Calculated properties

crystal & system & functional & remark & lg θ$_{eq}$ for molecular adsorption at 400 °C, with no reactions considered \\
\hline
a-SiO$_2$ with a surface OH coverage of 4.1 per nm² & MoO2Br2 adsorbed on a full inhibitor layer of acetic acid (bound by AcOH + OH* → C2H3O2* + H2O; 3.4 per nm²), less one molecule per cell,, 1.45 nm² cell, gas at 10 Pa & transition-state theory on ωB97M-V//r2SCAN+rVV10 & not checked against measurements; one patch of a glass that a learned potential made; the slab has a lower form; with estimated vibrations & -7.0 \\